Computed values

With PBE, we obtain for face-centered cubic silver a crystallographic density Dx of 10.05 g cm⁻³, an average nearest-neighbor distance ⟨dNN⟩ of 2.932 Å, a lattice parameter a of 4.146 Å and a mean Ag-site bond distance (CN = 12) of 2.932 Å. Experiment gives it a density of 10.5 g/cm³ (bulk) and a = 4.09 Å (fcc).
Calculations on ordered Ge0.5Si0.5S2 [P-4m2, #115] with SevenNet-l3i5+D3(BJ) (machine-learned potential) yield a Hill-averaged shear modulus GH of 15.89 GPa, a Young's modulus E in the Hill approximation of 40.02 GPa, a c11 of 135.5 GPa, a c12 of -2.70 GPa, a c13 of 10.97 GPa and a c33 of 20.00 GPa.